DFT results

PET-OMat-S (machine-learned potential) gives a neutral H interstitial in RbKAuSb (Ama2) (32-atom cell, from the pure elements) a formation energy of 0.76 eV.